Task: estimate the Meep, on r2SCAN+U with the gap of HSE06 result for La3MoO7 [Pmn21].
Answer: wire-grid extinction ratio at 365 nm 0.6 dB and wire-grid transmittance at 365 nm 96 %

Task: estimate the Meep, on r2SCAN with the gap of HSE06 result for Rb3MnH5 [#140].
Answer: wire-grid extinction ratio at 365 nm 0.0 dB and wire-grid transmittance at 365 nm 96 %